First-principles data

LDA run on In4Ag2Au3 (P3m1), In_Ag^0 defect (10-fold site), 36-atom cell, from the pure elements (remark: doubtful: it includes the strain energy of another functional's geometry) finished: E_form = -0.9 eV
r²SCAN run on NaLi2InF6 (R3), neutral Li-on-Na antisite, 40-atom cell, from the pure elements finished: E_form = -0.1 eV
PET-OMat-S (machine-learned potential) run on Cu4La5P4O4Cl2 (I4/mmm), Cl_Cu^0 defect, 38-atom cell, from the pure elements (remark: doubtful: the cell, or its vacuum, may be too small for this result) finished: E_form = 0.7 eV
HSE06 run on YCuP (P63/mmc), neutral Y interstitial, 24-atom cell, from the pure elements (remark: doubtful: it includes the strain energy of another functional's geometry) finished: E_form = 4.9 eV